DFT results

Task: estimate the r²SCAN+rVV10 result for the reaction O-InEt2* + H2O → O-InEt(OH)* + C2H6 (co-reactant's ligand exchange; following O-H* + InEt3 → O-InEt2* + C2H6; the grafted In is bonded to one O and one OH of the surface) on OH-terminated α-cristobalite SiO₂(101) with 4.9 OH nm⁻² as single silanols (cell area 1.63 nm²) (remark: charges from the smooth valence density).
Answer: Bader charge of the reacting In atom at the transition state 1.55 e and Bader charge of the reacting C atom at the transition state -0.40 e